Calculated properties

Formula; System; Theory; Remark; Result
amorphous In-Zn-O with In:Zn = 1:1; "interstitial H (charge 0; as H on metal; nearest metals Zn at 1.8 Å, Zn at 1.8 Å, In at 3.6 Å, In at 3.6 Å and Zn at 3.6 Å)"; HSE06; "not checked against measurements; a learned potential made the glass"; E(q) − ½[E(q−1) + E(q+1)], positive when this form is never stable, hydride only at -1 2.04 eV
amorphous 3:1:1 indium-gallium-zinc oxide; "interstitial H (charge 0; as H on metal; nearest metals Zn at 1.7 Å, Zn at 2.0 Å, In at 2.9 Å, In at 3.0 Å and In at 3.2 Å)"; HSE06; "not checked against measurements; a learned potential made the glass; the structure isn't a minimum in HSE06"; E(q) − ½[E(q−1) + E(q+1)], positive when this form is never stable, hydride only at -1 2.08 eV
amorphous Ga-Zn-O with Ga:Zn = 1:1; "O vacancy holding one H (charge 0; as H on metal; the missing O was bonded to 2 Ga and 1 Zn; nearest metals Ga at 1.7 Å, Ga at 1.9 Å, Zn at 2.3 Å, Zn at 3.0 Å and Zn at 3.3 Å)"; HSE06; "not checked against measurements; a learned potential made the glass; it may ionize in a larger cell"; excess energy over the mean of the next higher and next lower charge states (positive means never the ground state) 0.73 eV